DFT results

EAM (force field) predicts that Fe2Co3Ni3 (R-3m) has a frequency of the lowest Γ-point optical mode (negative values denote imaginary frequencies) of 114.0 1/cm.